DFT results

Formula; Space group; Theory; Result
Na2Au3Pb; R-3m; r²SCAN; "ρ 10.41 g cm⁻³; cohesive energy 2.82 eV atom⁻¹; DOS at the Fermi level 0.228 per eV per atom"
U2MnC3; Immm; r²SCAN; magnetic moment 0.00 Bohr magnetons per atom
Co2HfTa; Fm-3m, #225; PBEsol, from the elastic constants; "longitudinal elastic wave velocity of the polycrystalline aggregate 4.46 km s⁻¹; polycrystalline shear wave velocity vs 2.00 km s⁻¹; ΘD (elastic) 275 K"
Co4FePr; P-6m2, #187; r²SCAN; formation energy from the elements -0.01 eV atom⁻¹
KLiMnO2; C2/m, #12; r²SCAN; cell volume per atom 13.2 Å3/atom
ordered K1.5Na0.5S; P-4m2, #115; r²SCAN; theoretical direct band gap 2.78 eV
BeLaPd3; Pm-3m, #221; GGA-PBE; "ρ 8.69 g cm⁻³; energy relative to the most stable decomposition products 80 meV per atom; cohesive energy 4.47 eV atom⁻¹; DOS at the Fermi level 0.85 per eV per atom"
BFe3Si2Ti3; P-62m, #189; r²SCAN; formation energy from the elements -0.62 eV atom⁻¹
Cu3P2Sc; P-3m1, #164; r²SCAN; magnetic moment 0.00 Bohr magnetons per atom
wadeite (K2O9Si3Zr); -; r²SCAN; theoretical energy gap 5.63 eV
Al3VO6; P-1; r2SCAN+U; ρ 4.23 g cm⁻³
Cu13Se16Ti5; I-4, #82; r2SCAN+rVV10; cell volume per atom 20.8 Å3/atom
AgBr3Co; R3c, #161; r2SCAN+U+rVV10; "ρ 5.63 g cm⁻³; energy relative to the most stable decomposition products 64 meV per atom"
AsN2Th2; C2/m, #12; r²SCAN; magnetic moment 0.00 Bohr magnetons per atom
LiScSe6Zr2; P-31m, #162; r2SCAN+rVV10; magnetic moment 0.00 Bohr magnetons per atom
LiTiTe2; P-3m1; r²SCAN; cell volume per atom 23.9 Å3/atom